Compound  Case  Theory  Shortest bond from adsorbate Zr to surface O [Å]  min. d(H···Cl), H-bond with surface O-H as the donor [Å]  Largest change in zirconium-chlorine bond length on adsorption [Å]
α-quartz SiO$_{2}$(10-10) with 7.6 vicinal silanols per nm² and adsorbed ZrCl$_{4}$  coverage 0.76 per nm², intact  r²SCAN+rVV10  2.33  2.14  0.085